crystal; system; functional; isotropic elastic dipole in charge state +1 with the Fermi level at the VBM (positive for lattice expansion) [eV]
zinc-blende GaAs; Te incorporated on the As sublattice, in its lowest form at each charge; r2SCAN meta-GGA; 6.4